DFT results

* K2Ag2TiSe4 (space group C222), neutral titanium on the silver site (site 2 of 2), 36-atom supercell, referenced to the pure elements: SOGGA (remark: doubtful: it includes the strain energy of another functional's geometry) energy of formation -0.37 eV
* ordered Hf0.5Zr0.5NbSi (space group I4mm), (100) slab, d_slab = 5.7 Å: DFT-HSE06 density of states within about 0.2 eV of the Fermi energy 0.722 states/eV per atom
* YNi6Ge6 (space group P6/mmm): PET-OMat-S (machine-learned potential) lowest optical phonon frequency at Γ (imaginary shown as negative) -48.90 cm^-1
* Ti3Sn (space group Pm-3m), bismuth atom occupying a titanium lattice site, 1 in every 24 substituted: rVV10 (remark: doubtful: it includes the strain energy of another functional's geometry) substitutional energy 1.07 eV
* LaZnC (space group C2/m), nickel atom occupying a zinc lattice site, 1 in every 8 substituted: DFT-HSE06 (remark: doubtful: it includes the strain energy of another functional's geometry) substitutional energy 0.36 eV
* ordered Ag7Sn0.5Ge0.5 (space group Amm2), neutral oxygen in an interstitial position, cell size N_atoms = 32: DFT-r2SCAN density of states within about 0.4 eV of the Fermi energy 0.279 states/eV per atom
* TiCo (space group Pnma), (100) slab, d_slab = 13.0 Å: MACE-MPA-0 (machine-learned potential) surface energy σ 2.29 J m-2
* hexagonal ditantalum nitride (space group P-31m), oxygen atom occupying a nitrogen lattice site (site 2 of 2), 16.7% O doping: optB88-vdW density of states within about 0.4 eV of the Fermi energy 0.447 states/eV per atom
* ordered CaSn0.5Si0.5O3 (space group C2/m): DFT-HSE06 hole conductivity effective mass (directional harmonic mean) 1.952 m0, GH 100.5 GPa, VRH Young's modulus 252.4 GPa, νH 0.256, polycrystalline longitudinal sound velocity 7.836 km/s, isotropic aggregate VS 4.485 km/s
* Ba2Pt2Au2BiAsSb2 (space group Pm): DFT-r2SCAN average distance d_avg from Bi to the 5 nearest atoms 2.889 Å, average distance d_avg from As to the 5 nearest atoms 2.754 Å
* Nb2Mo3 (space group C2/m), (100) slab, d_slab = 19.4 Å: DFT-r2SCAN work function Φ 3.63 eV
* Sc4Rh2Ga (space group R-3m), (0001) slab, d_slab = 7.3 Å: DFT-HSE06 (remark: doubtful: it includes the strain energy of another functional's geometry) surface energy σ 1.09 J m-2
* AuZn2Ga, (110) film, about 7 Å thick, with Hf for the outermost Au: DFT-HSE06 calculated band gap 0.00 eV
* RaCd2P2 (space group P-3m1), (11-20) slab, d_slab = 4.4 Å: DFT-HSE06 calculated band gap 1.51 eV
* α-gallium oxide, cadmium atom occupying a gallium lattice site, 1 in every 28 substituted: MS1 M_tot per cell 1 μ_B, highest spin moment of any atom 0.106 μ_B
* Sc3ZnN (space group R-3c), (10-10) slab, d_slab = 5.3 Å: optB88-vdW work function Φ 2.38 eV
* KCuTe (space group P6_3/mmc), neutral tellurium self-interstitial, cell size N_atoms = 24: DFT-HSE06 calculated occupied-unoccupied gap 0.899 eV
* Tl2PdBr4 (space group P4/mmm), neutral Br-on-Pd antisite, 28-atom cell: SG4 calculated maximum gap around the Fermi energy 0.808 eV, calculated occupied-unoccupied gap 0.000 eV
* VMoSi2Ge2 (space group Aem2): DFT-r2SCAN average distance d_avg from Si to the 10 nearest atoms 2.646 Å
* YSc2Pd4Zn (space group R-3m), lutetium atom occupying an yttrium lattice site, 1 in every 4 substituted: BEEF-vdW density of states within about 0.4 eV of the Fermi energy 0.641 states/eV per atom
* Li2TaNbO6 (space group P4mm): DFT-r2SCAN cell length a 5.527 Å, unit cell dimension c 4.070 Å
* Y2NiZn (space group Fm-3m), copper atom occupying a nickel lattice site, 12.5% Cu doping: HSEsol density of states within about 0.4 eV of the Fermi energy 0.526 states/eV per atom
* Be2Cu4Sn2PS7 (space group Ima2), dopant pair: middle: DFT-PBEsol (remark: doubtful) defect pairing energy (negative when pairing is favourable) -0.125 eV
* CoV, (110) surface slab, thickness of about 10 Å, with substitution of the outermost Co by Cu: DFT-PBEsol density of states within about 0.2 eV of the Fermi energy 1.554 states/eV per atom, spin polarization around the Fermi energy 4.06 %, highest spin moment of any atom 0.841 μ_B
* Mg7YZn5 (space group Cm), neutral Zn vacancy (12-fold site), 26-atom cell, from the pure elements: DFT-r2SCAN energy of formation 1.39 eV
* Sr2Ir3AuGa4 (space group C222), lead atom occupying a gallium lattice site (site 1 of 3), 1 in every 12 substituted: DFT-PBEsol substitutional energy 1.47 eV
* beta-yttrium disilicate, iron atom occupying a silicon lattice site, 1 in every 6 substituted: DD-r2SCANH calculated maximum gap around the Fermi energy 3.689 eV, calculated occupied-unoccupied gap 3.689 eV, M_tot per cell 4 μ_B, highest spin moment of any atom 3.477 μ_B
* Zr5In3 (space group P63/mcm), neutral Zr vacancy (8-fold site), 32-atom cell: r2SCAN+SOC density of states within about 0.4 eV of the Fermi energy 1.003 states/eV per atom
* IrRh2Al3 (space group P4/mmm), (110) slab, d_slab = 8.4 Å: HSE12 calculated band gap 0.00 eV
* Y5Ni2Bi (space group Fmmm): DFT-HSE06 density of states within about 0.4 eV of the Fermi energy 0.762 states/eV per atom
* V2CrS6 (space group P-1), In substituting for Cr, 1 in 4: rVV10 (remark: doubtful) density of states within about 0.4 eV of the Fermi energy 0.478 states/eV per atom, spin polarization around the Fermi energy 7.55 %, M_tot per cell 2.827 μ_B, highest spin moment of any atom 2.255 μ_B
* Ga3SiCP3 (space group Pm): DFT-PBEsol average volume per atom 17.1 Å^3/atom